| compound | symmetry | case | method | remark | E_surf [J m⁻²] |
|---|---|---|---|---|---|
| CrWSi₄ (100) | C2/m, monoclinic | 11.5 Å thick film | r²SCAN | doubtful | 2.50 |